First-principles data

BiGaO2(CO3) in C2/m by r2SCAN+rVV10 => density 6.90 g/cm³, energy above competing phases 4 meV/atom, cohesive energy 5.12 eV/atom
AlSnO2 in I4/mmm by r2SCAN+rVV10 => density 4.11 g/cm³, energy above competing phases 357 meV/atom, cohesive energy 5.34 eV/atom, states at Fermi level 0.17 per eV per atom
Cu2InGaS4 in I-42m by DFT (r2SCAN) => density 4.61 g/cm³, energy above competing phases 3 meV/atom, cohesive energy 3.77 eV/atom
barium tin fluoride Ba2SnF8 in C2/m by DFT (r2SCAN) => density 4.48 g/cm³, energy above competing phases 35 meV/atom, cohesive energy 4.86 eV/atom
Ti3SiO6 in Cmcm by r2SCAN+U => density 4.14 g/cm³
Pd5Te3 in C2221 by r2SCAN+rVV10 => density 9.13 g/cm³, energy above competing phases 98 meV/atom, cohesive energy 3.99 eV/atom, states at Fermi level 0.42 per eV per atom
Hg2PoS in R3m by r2SCAN+rVV10 => density 8.48 g/cm³, energy above competing phases 99 meV/atom, cohesive energy 1.80 eV/atom, states at Fermi level 0.17 per eV per atom
Zr2O4(CO2) in R-3m by r2SCAN+rVV10 => density 3.99 g/cm³, energy above competing phases 190 meV/atom, cohesive energy 6.89 eV/atom
Mn5Ge3C in P63/mcm by DFT (r2SCAN) => density 7.46 g/cm³, energy above competing phases 93 meV/atom, cohesive energy 4.01 eV/atom, states at Fermi level 0.36 per eV per atom
chromium titanium fluoride CrTiF8 in I4_1/a by r2SCAN+U+rVV10 => density 3.42 g/cm³, energy above competing phases 5 meV/atom
lead scandium osmium oxide Pb2ScOsO6 in C2/m by DFT (r2SCAN) => density 9.52 g/cm³, energy above competing phases 16 meV/atom, cohesive energy 5.37 eV/atom
silver titanium tin oxide Ag2TiSnO6 in P2/m by r2SCAN+rVV10 => density 6.59 g/cm³, energy above competing phases 45 meV/atom, cohesive energy 4.81 eV/atom
titanium tantalum carbide TiTa3C in Amm2 by DFT (r2SCAN) => density 12.78 g/cm³, energy above competing phases 146 meV/atom, cohesive energy 7.53 eV/atom, states at Fermi level 0.78 per eV per atom
Sr2Zn2SiN4 in I-42m by DFT (r2SCAN) => density 4.44 g/cm³, energy above competing phases 290 meV/atom, cohesive energy 3.94 eV/atom
MgRu in P21 by DFT (r2SCAN) => density 6.52 g/cm³, energy above competing phases 49 meV/atom, cohesive energy 4.07 eV/atom, states at Fermi level 0.53 per eV per atom
Hf2SiO6 in C2/c by DFT (r2SCAN) => density 7.56 g/cm³, energy above competing phases 52 meV/atom, cohesive energy 7.34 eV/atom
Sr3AsN in Pnma by DFT (r2SCAN) => density 4.43 g/cm³, energy above competing phases -86 meV/atom, cohesive energy 3.71 eV/atom
YPaOs intermetallic in Pnma by DFT (r2SCAN) => density 11.97 g/cm³, energy above competing phases 21 meV/atom, cohesive energy 6.54 eV/atom, states at Fermi level 0.72 per eV per atom
LaSc3Si3 in P21/c by DFT (r2SCAN) => density 4.02 g/cm³, energy above competing phases 37 meV/atom, cohesive energy 5.08 eV/atom, states at Fermi level 0.82 per eV per atom
gold iridium tungsten selenide Au2IrWSe6 in Pm by r2SCAN+rVV10 => density 8.92 g/cm³, energy above competing phases 117 meV/atom, cohesive energy 4.22 eV/atom, states at Fermi level 0.24 per eV per atom
Al3C in P-3m1 by DFT (r2SCAN) => density 2.70 g/cm³, energy above competing phases 206 meV/atom, cohesive energy 4.52 eV/atom, states at Fermi level 0.22 per eV per atom
CuTi2SbO6 in P31m by DFT (r2SCAN) => density 4.43 g/cm³, energy above competing phases 70 meV/atom, cohesive energy 5.66 eV/atom
titanium nickel germanide TiNi5Ge in I4/mmm by DFT (r2SCAN) => density 8.59 g/cm³, energy above competing phases 19 meV/atom, cohesive energy 4.92 eV/atom, states at Fermi level 0.40 per eV per atom
yttrium scandium hafnium selenide YScHfSe5 in P3m1 by r2SCAN+rVV10 => density 5.64 g/cm³, energy above competing phases 81 meV/atom, cohesive energy 5.40 eV/atom
rhodium vanadium sulfide RhVS3 in R-3 by r2SCAN+rVV10 => density 5.02 g/cm³, energy above competing phases 38 meV/atom, cohesive energy 4.91 eV/atom
MgTiCo2B8 in Amm2 by DFT (r2SCAN) => density 4.66 g/cm³, energy above competing phases 85 meV/atom, cohesive energy 5.82 eV/atom, states at Fermi level 0.28 per eV per atom
LiAl(SeO4)2 in C2/m by DFT (r2SCAN) => density 3.83 g/cm³, energy above competing phases 10 meV/atom, cohesive energy 4.20 eV/atom
titanium nickel silicide Ti2Ni9Si in R-3m by DFT (r2SCAN) => density 8.16 g/cm³, energy above competing phases 51 meV/atom, cohesive energy 5.06 eV/atom, states at Fermi level 0.29 per eV per atom
Cu5MnO4 in P21/c by r2SCAN+U => density 6.00 g/cm³, energy above competing phases 56 meV/atom
SnGe2Si in R-3m by DFT (r2SCAN) => density 4.84 g/cm³, energy above competing phases 80 meV/atom, cohesive energy 3.84 eV/atom, states at Fermi level 0.01 per eV per atom
copper mercury oxide CuHgO2 in P4_12_12 by r2SCAN+U => density 8.72 g/cm³, energy above competing phases 53 meV/atom
Mn3CoIr4 intermetallic in P6_3/mmc by DFT (r2SCAN) => density 15.11 g/cm³, energy above competing phases 99 meV/atom, cohesive energy 5.62 eV/atom, states at Fermi level 0.65 per eV per atom